Calculated properties

Task: estimate the GGA-PBEsol result for La3FeAl2O9 (space group P4/mmm) (+2.4% biaxial strain in the (001) plane).
Answer: electronic DOS in a window of about ±0.4 eV centered on the Fermi energy 0.217 states/eV per atom, spin polarization near the Fermi level -67.30 %, strain energy 14.49 meV/atom and average in-plane stress (σ_xx + σ_yy)/2 (tensile > 0) 8.679 GPa

In the lab, Ge (Fd-3m) shows a = 5.657 Å (α, cF8, 298 K) and a density of 5.36 g/cm³ (298 K).
Q: What does GGA-PBE give for Ge?
A: The lattice constant a is 5.757 angstrom, the density is 5.057 g cm⁻³ and the mean distance to the closest neighbouring atom is 2.493 angstrom.